{"formula": "MgZnSe2", "sg": "R-3m", "case": "neutral Se interstitial, 28-atom cell, from the pure elements", "xc": "r²SCAN+SOC", "remark": "doubtful: it includes the strain energy of another functional's geometry", "defect formation enthalpy ΔHf [eV]": 1.84}